[r2SCAN meta-GGA] Ba₃Ho₂Cu₂PtO₁₀ (space group #12): shear modulus = 56.9 GPa, Young's modulus = 147 GPa, Poisson ratio = 0.29, density = 7.92 g/cm³, hydrostatic bulk modulus = 117 GPa, universal anisotropy index = 0.37
[r2SCAN meta-GGA] SrScAu2 (space group P4/mmm): permittivity at 633 nm (ε1) = -2.3, permittivity at 633 nm (ε2) = 8.4